## AgCuSi₂Y [I4̄m2]
HSE06 results
calculated band gap: 0.00 eV

## Hf2TiSe6 [C2/m]
HSE12 results
calculated band gap: 0.92 eV

## Cu₃O₂Tl [P2]
HSE06 results
calculated band gap: 0.81 eV

## KNa2VSe4 [I-42m]
PBEsol+DMFT results
calculated band gap: 1.05 eV

## MgCu2Sn [Fm-3m]
HSE06 results
calculated band gap: 0.00 eV

## Ga₅InP₅Sb [P3m1]
HISS results
calculated band gap: 0.76 eV

## InO₈SbV₂ [P2], on the lattice of BiSbV2O8
HSE06 results
calculated band gap: 3.20 eV

## HfSe₂SnTe₂ [P3̄m1], -3.6% uniaxial strain along [0001]
rVV10 results
calculated band gap: 0.00 eV